DFT-PBE gives CoCuNiRh [No. 25] an average distance between Cu and its 12 nearest neighbours of 2.583 Å. DFT (r2SCAN) predicts that Ag2Cu4GaSn [No. 38] (remark: doubtful: the result may have an error that comes from the set-up or the analysis) has an average distance between Cu and its 12 nearest neighbours of 2.778 Å and an average distance between Ag and its 12 nearest neighbours of 2.824 Å.